C26H12S8 [P-1], under an applied pressure of 1 GPa
functional: vdW-DF
remark: doubtful
conduction-band effective mass: 2.25 m₀

CH3Cl [P2_1/c]
functional: HSEsol
conduction-band effective mass: 2.22 m₀

Tl3NbO4 [I-42m]
functional: LDA
conduction-band effective mass: 0.84 m₀

Al4ZrGeS10 [Amm2], under biaxial strain of +1% in the (100) plane
functional: PBEsol
remark: doubtful
conduction-band effective mass: 0.39 m₀

Cs2CdSnTeSe3 [Cm], with the lattice vectors of Cs2ZnSnTeSe3
functional: r2SCAN
conduction-band effective mass: 0.55 m₀

AuCl3 [P2_1/c], under an applied pressure of 8 GPa
functional: LDA
conduction-band effective mass: 1.47 m₀

ordered Si0.2Ge0.8 [R-3m], under an applied pressure of 4.5 GPa
functional: PBEsol
remark: doubtful: the gap is so narrow that the bands may be inverted
conduction-band effective mass: 0.28 m₀

SbB3N4 [Cm], on the lattice of AlB3N4
functional: rev-vdW-DF2
conduction-band effective mass: 0.59 m₀